Cs₂(N₃)I (I4/mmm, No. 139) | r²SCAN+rVV10 | E_form: -0.77 eV/atom
ZrPtGe (zirconium platinum germanide) (F4̄3m, No. 216) | DFT-r2SCAN | E_form: -1.13 eV/atom